{"formula": "Ba2ZrTiO6", "sg": "No. 99", "case": "neutral vacancy on the oxygen sublattice (next to 2 Zr), 30-atom cell", "xc": "GGA-PBE", "average nearest-neighbor outward relaxation at the defect site [Å]": 0.039, "largest host-atom relaxation distance [Å]": 0.074}
{"formula": "Mn3Sn (0001)", "sg": "No. 194", "case": "8.5 Å film", "xc": "GGA-PBEsol", "γ_surf [J/m²]": 1.9}
{"formula": "MgCdSTe", "sg": "R3m", "case": "(11-20) surface, 4.3 Å film", "xc": "DFT-LDA", "valence band maximum below the vacuum level [eV]": 6.1}
{"formula": "Sn", "case": "thin film exposing the (110) face, about 10 Å thick, with Si for the outermost Sn", "xc": "GGA-PBE", "remark": "doubtful", "density of states within about 0.2 eV of the Fermi energy [states/eV per atom]": 0.646}